Simulation summary

Calculations on the ligand transfer F* + BBr3 → Br* + BFBr2, which hands Br to a top Hf atom (originally bonded to 5 F and 1 O) on amorphous HfO$_2$ with 6.7 F/nm² (1.19 nm² cell) with rev-vdW-DF2//r2SCAN+rVV10 (remark: r2SCAN+rVV10 missed its lab check on barriers; a more strongly bound state lies off this path; no saddle was found; one patch of a glass that a learned potential made; the surface is metastable, as it has a lower form) yield an overall activation barrier including product desorption (maximum energy increase from any state to a subsequent one) of 0.64 eV.